Computed values

[r²SCAN] SnAlPt2Ca [P4/nmm, No. 129], [110] axis strained uniaxially by -2%: electronic DOS in a window of about ±0.2 eV centered on the Fermi energy = 0.506 states/eV per atom, strain energy per atom = 0.490 meV/atom, σ (uniaxial, tension positive) = -0.901 GPa
[r2SCAN-L] RuNiLaSi2 [P4/nmm, No. 129]: electronic DOS in a window of about ±0.2 eV centered on the Fermi energy = 0.525 states/eV per atom
[r²SCAN] In3AuPd [P2/m, No. 10]: electronic DOS in a window of about ±0.2 eV centered on the Fermi energy = 0.272 states/eV per atom
[r2SCAN+rVV10] Ni2PdPtFe4 [Cmmm, No. 65], pressurized to 10 GPa: electronic DOS in a window of about ±0.2 eV centered on the Fermi energy = 0.573 states/eV per atom, spin polarisation of the electronic states near the Fermi level = -51.59 %, largest on-site spin moment = 3.031 μB, orbital part of the moment on the most strongly magnetic element = 0.049 μB
[r2SCAN+SOC] InFe2Hf [P4/mmm, No. 123]: electronic DOS in a window of about ±0.2 eV centered on the Fermi energy = 0.856 states/eV per atom, largest on-site spin moment = 1.945 μB, largest absolute orbital contribution to an atom's magnetic moment = 0.099 μB
[revTPSS] A15 Mo3Si (remark: doubtful): electronic DOS in a window of about ±0.2 eV centered on the Fermi energy = 0.490 states/eV per atom
[LDA (VWN)] hcp Pd [P6_3/mmc, No. 194]: electronic DOS in a window of about ±0.2 eV centered on the Fermi energy = 2.462 states/eV per atom, average vF = 2.467 10⁵ m/s
[r²SCAN] Al8W [I4/mmm, No. 139], (001) in-plane biaxial strain of +2%, no out-of-plane cell relaxation: electronic DOS in a window of about ±0.2 eV centered on the Fermi energy = 0.462 states/eV per atom, strain energy per atom = 9.444 meV/atom, mean biaxial stress (tension positive) = 4.614 GPa